With r²SCAN, we obtain for monoclinic Pr3Si2S8Br (C2/c, #15) a NN Si–S separation of 2.11 Å, a NN Pr–S separation of 2.91 Å and a NN Pr–Br separation of 3.09 Å.
Calculations on hexagonal InAgSc (P-6m2, #187) with r²SCAN yield a reflectivity at 450 nm of 40 %, a reflectivity at 550 nm of 51 %, a reflectivity at 633 nm of 60 % and a reflectivity at 650 nm of 61 %.